DFT results

When Cu2ZnSiTe2Se2 (#5) (carriers: holes) is calculated with HSE, the HSE06 hole effective mass along the lightest direction is 0.21 mₑ, the HSE06 hole effective mass along the heaviest direction is 1.15 mₑ, the assured valence-band density of states effective mass at the HSE06 level is 0.43 mₑ, the hole Fermi surface complexity factor (HSE06) is 1.1, the assured p-type complexity factor at the HSE06 level is 1.1 and the minimum same-k energy spacing between the topmost valence band and the next near the valence band maximum in HSE06 is 0.07 eV.